transition-state theory on ωB97M-V//r2SCAN+rVV10 with a CCSD(T) cluster correction gives the reaction O-H* + SiH3(NSi2H6) → O-SiH2(NSi2H6)* + H2 (first ligand exchange) on a-SiO2 with 4.1 OH/nm² (1.45 nm² surface cell) (remark: r2SCAN+rVV10 missed its lab check on barriers; one patch of a glass that a learned potential made) a log10 of the number of barrier crossings per second per free site from the gas at 1 Torr, 100 °C of -13.3, a log10 of the number of barrier crossings per second per free site from the gas at 1 Torr, 200 °C of -10.6, a log10 of the number of barrier crossings per second per free site from the gas at 1 Torr, 300 °C of -8.9, a log10 of the number of barrier crossings per second per free site from the gas at 1 Torr, 400 °C of -7.7, a common logarithm of the rate constant in s⁻¹ for the adsorbed reactant to cross the barrier at 100 °C of -10.3 and a common logarithm of the rate constant in s⁻¹ for the adsorbed reactant to cross the barrier at 200 °C of -5.7.

transition-state theory on rev-vdW-DF2//r2SCAN+rVV10 predicts that the reaction SiH3Cl(g) → SiH3* + Cl* (dissociative adsorption) at neighbouring atoms of two dimers in one row (bare Si and bare Si) on otherwise H-terminated Si(001)-(2×1) (2.36 nm² surface cell) (remark: r2SCAN+rVV10 missed its lab check on barriers) has a log10 of the number of barrier crossings per second per free site from the gas at 1 Torr, 400 °C of 3.5, a log10 of the number of barrier crossings per second per free site from the gas at 1 Torr, 600 °C of 3.2, a log10 of the number of barrier crossings per second per free site from the gas at 1 Torr, 800 °C of 3.1, a log10 of the number of barrier crossings per second per free site from the gas at 1 Torr, 1000 °C of 3.0, a common logarithm of the rate constant in s⁻¹ for the adsorbed reactant to cross the barrier at 400 °C of 11.4 and a common logarithm of the rate constant in s⁻¹ for the adsorbed reactant to cross the barrier at 600 °C of 11.4.